{"formula": "CdZn2Se3", "sg": "P63mc, hexagonal", "xc": "MACE-MPA-0+D3(BJ) (machine-learned potential)", "energy measured from that of the P3m1 ordering with an unlike-pair fraction of 33% [meV atom⁻¹]": -0.132}
{"formula": "MgZnO2", "sg": "P3m1, trigonal", "case": "P3m1 configuration, 17% heteroatomic pairs", "xc": "SCAN", "remark": "doubtful: it includes the strain energy of another functional's geometry", "energy measured from that of the P3m1 ordering with an unlike-pair fraction of 33% [meV atom⁻¹]": 2.098}